Calculated properties

When C30H26Cu3N4O10 [P-1] is calculated with r2SCAN+rVV10, the volume is 10 Å³/atom.

We ran r2SCAN meta-GGA on Ru2GaAl [P4/mmm] and found that its states at the Fermi level per eV per atom of its element (Ru 4d) is 1.41, its states at the Fermi level per eV per atom of its element (Ga 4s) is 0.010, its states at the Fermi level per eV per atom of its element (Ga 4p) is 0.14 and its states at the Fermi level per eV per atom of its element (Al 3p) is 0.13.

When K4AtO6 [R-3c] is calculated with r2SCAN meta-GGA, the magnetic moment is 0.1 μB/atom.

We ran r2SCAN meta-GGA on Rb2Pt(H2O2)(CN)4 [C2/c] and found that its field gradient Vzz (Rb) is 3.16 ×10²¹ V/m², its field gradient's asymmetry (Rb) is 0.25, its quadrupole coupling size (Rb) is 10.2 MHz, its highest NQR line (Rb) is 5.16 MHz, its field gradient Vzz (O) is 28.0 ×10²¹ V/m² and its field gradient's asymmetry (O) is 0.75.

We ran r2SCAN meta-GGA on Ca3Sc2(SeO3)6 [R-3c] and found that its volume is 15 Å³/atom.

When Ta2PtSe6 [C2/m] is calculated with r2SCAN+rVV10, the calculated band gap with spin-orbit coupling is 0.00 eV.

We ran HSE06 hybrid DFT on ThSn2F8 [C2/m] and found that its calculated band gap is 5.5 eV.

When Rh5Sb [Cmmm] is calculated with r2SCAN meta-GGA, the shear modulus is 101 GPa, the Young's modulus is 266 GPa, the Poisson ratio is 0.32, the density is 12 g/cm³, the hydrostatic bulk modulus is 243 GPa and the universal anisotropy index is 0.37.

When Zr2Zn3 [Fdd2] is calculated with r2SCAN meta-GGA, the states at the Fermi level per eV per atom of its element (Zr 4d) is 1.18 and the states at the Fermi level per eV per atom of its element (Zn 3d) is 0.019.

We ran r2SCAN meta-GGA on Ca3PdZn3 [C2/m] and found that its reflectance (450 nm) is 62 %, its reflectance (550 nm) is 64 %, its reflectance (633 nm) is 69 % and its reflectance (650 nm) is 71 %.

When LiAgTe [F-43m] is calculated with r2SCAN shifted to the HSE06 gap, the refractive index at long wavelengths is 2.96, the electronic permittivity is 8.78, the refractive index at 589 nm is 3.35, the onset of direct absorption at 1 per μm is 1.15 eV, the calculated onset above band gap is 0.04 eV and the onset of direct absorption at 10 per μm is 2.29 eV.

When Rb4YbI6 [R-3c] is calculated with r2SCAN+rVV10, the bulk modulus is 13 GPa.